PBEsol predicts that tetragonal BeAg2SnTe4 (I-42m) (sheared by +2.25% between the [100] and [001] axes) has a lowest optical phonon at the zone centre (negative if imaginary) of 37.10 cm⁻¹.
r2SCAN predicts that rhombohedral Y2N (R-3m) has a lowest optical phonon at the zone centre (negative if imaginary) of 135.2 cm⁻¹, a resistivity from phonons at 300 K (in the basal plane) of 35.52 μΩ cm, a resistivity from phonons at 300 K (along c) of 123.1 μΩ cm, an electron-phonon coupling constant λ of 0.480 and an electrons' mean free path at 300 K of 3.744 nm.
r2SCAN predicts that SrMgAg5 (I-4m2) (+1.5% uniaxial strain along [001]) has a lowest optical phonon at the zone centre (negative if imaginary) of 63.39 cm⁻¹.
PBEsol gives rhombohedral Zn5S3SeTe (R3m) (under biaxial strain of -1.5% in the (10-10) plane) a lowest optical phonon at the zone centre (negative if imaginary) of 32.69 cm⁻¹.
r2SCAN gives monoclinic Sr3CaSe8 (P2) (+2.4% uniaxial deformation along [001]) a lowest optical phonon at the zone centre (negative if imaginary) of 53.46 cm⁻¹.
r2SCAN gives Hf2TaInC (P4/mmm) a lowest optical phonon at the zone centre (negative if imaginary) of 74.10 cm⁻¹.
PBEsol predicts that cubic Mg2Sc6O (Fm-3m) has a lowest optical phonon at the zone centre (negative if imaginary) of 60.63 cm⁻¹.
PBEsol predicts that rhombohedral TlAsTe2 (R3m) has a lowest optical phonon at the zone centre (negative if imaginary) of 46.51 cm⁻¹.
PET-MAD-S 1.6 (machine-learned potential) predicts that tetragonal AgCu2PTe4 (I-42m) has a lowest optical phonon at the zone centre (negative if imaginary) of 35.98 cm⁻¹, a mean lattice thermal conductivity at 300 K of 3.015 W/(m K), a lattice thermal conductivity across the c axis at 300 K of 3.116 W/(m K), a lattice thermal conductivity along the c axis at 300 K of 2.814 W/(m K) and a mean lattice thermal conductivity at 300 K with a single isotope of each element of 3.041 W/(m K).
r2SCAN predicts that orthorhombic GaAlAs2 (Pmm2) has a lowest optical phonon at the zone centre (negative if imaginary) of 63.44 cm⁻¹, a mean electronic relative permittivity of 9.690 and a long-wavelength refractive index (mean over directions) of 3.113.
PET-OMAD-S (machine-learned potential) gives Pt2Mo-type MoNi2 (Immm) (under biaxial strain of -4.5% in the (001) plane) a lowest optical phonon at the zone centre (negative if imaginary) of 199.1 cm⁻¹.
PBEsol predicts that monoclinic LaAlTa2O8 (P2/m) has a lowest optical phonon at the zone centre (negative if imaginary) of 28.40 cm⁻¹, a mean electronic relative permittivity of 5.006 and a long-wavelength refractive index (mean over directions) of 2.237.
r2SCAN gives Ti2SiC (P4/mmm) (+1% uniaxial strain along [100], other dimensions held) a lowest optical phonon at the zone centre (negative if imaginary) of -97.06 cm⁻¹.
r2SCAN predicts that monoclinic KNaZn3O4 (Cm) has a lowest optical phonon at the zone centre (negative if imaginary) of 99.18 cm⁻¹, a mean electronic relative permittivity of 3.668 and a long-wavelength refractive index (mean over directions) of 1.915.
SevenNet-0 (machine-learned potential) predicts that trigonal Hf3C2N (P-3m1) (sheared by +3.6% between the [0001] and [1-100] axes) has a lowest optical phonon at the zone centre (negative if imaginary) of 84.20 cm⁻¹.
HSE06+D3 predicts that orthorhombic antimony triselenide (under biaxial strain of -2% in the (100) plane) has a lowest optical phonon at the zone centre (negative if imaginary) of 14.56 cm⁻¹.
PBEsol gives monoclinic Sc6Sb2PS3 (C2/m) a lowest optical phonon at the zone centre (negative if imaginary) of 88.58 cm⁻¹.
PBEsol predicts that tetragonal WFeIrRh (I-4m2) has a lowest optical phonon at the zone centre (negative if imaginary) of 143.2 cm⁻¹.
r2SCAN predicts that orthorhombic Ba4SeTe3 (Cmmm) (under biaxial strain of +0.8% in the (001) plane) has a lowest optical phonon at the zone centre (negative if imaginary) of 44.74 cm⁻¹, a mean electronic relative permittivity of 5.168 and a long-wavelength refractive index (mean over directions) of 2.273.
PET-MAD-S 1.6 (machine-learned potential) predicts that hexagonal Ti4RuAlN2 (P-6m2) has a lowest optical phonon at the zone centre (negative if imaginary) of 81.89 cm⁻¹.
HSE06 gives tetragonal WAl (P4/mmm) a lowest optical phonon at the zone centre (negative if imaginary) of 190.9 cm⁻¹.
PBEsol gives tetragonal AgCdSbO4 (I-4) (keeping the AgZnSbO4 lattice) a lowest optical phonon at the zone centre (negative if imaginary) of -37.56 cm⁻¹.
HSE12 gives Ti2Cr (Cmcm) (at 8 GPa) a lowest optical phonon at the zone centre (negative if imaginary) of 98.40 cm⁻¹.
r2SCAN predicts that LiCu2SbS4 (I-42m) has a lowest optical phonon at the zone centre (negative if imaginary) of 76.67 cm⁻¹.
r2SCAN gives orthorhombic Ta2NbWRu2 (Cmmm) (+1.5% uniaxial deformation along [001]) a lowest optical phonon at the zone centre (negative if imaginary) of 99.80 cm⁻¹.
PBEsol gives MgCuN (P42/mmc) a lowest optical phonon at the zone centre (negative if imaginary) of -57.24 cm⁻¹.
PBEsol predicts that orthorhombic TiNbPd4 (Pmmm) has a lowest optical phonon at the zone centre (negative if imaginary) of 75.02 cm⁻¹, an electron-phonon coupling constant λ of 0.371 and an electrons' mean free path at 300 K of 6.489 nm.
r2SCAN predicts that triclinic AuBiW2O8 (P-1) has a lowest optical phonon at the zone centre (negative if imaginary) of -34.48 cm⁻¹, a mean electronic relative permittivity of 5.705 and a long-wavelength refractive index (mean over directions) of 2.389.
PBEsol predicts that tetragonal Zr2In (I4/mmm) has a lowest optical phonon at the zone centre (negative if imaginary) of 107.1 cm⁻¹, a resistivity from phonons at 300 K (in the basal plane) of 29.86 μΩ cm, a resistivity from phonons at 300 K (along c) of 38.20 μΩ cm, an electron-phonon coupling constant λ of 0.623 and an electrons' mean free path at 300 K of 3.736 nm.
SevenNet-l3i5 (machine-learned potential) gives monoclinic MgSnHg2S4 (Cm) a lowest optical phonon at the zone centre (negative if imaginary) of 24.98 cm⁻¹.
HSE06 gives half-Heusler HfIrSb a lowest optical phonon at the zone centre (negative if imaginary) of 166.7 cm⁻¹.
BEEF-vdW gives NiBiIn4 (P4/mmm) a lowest optical phonon at the zone centre (negative if imaginary) of 35.51 cm⁻¹.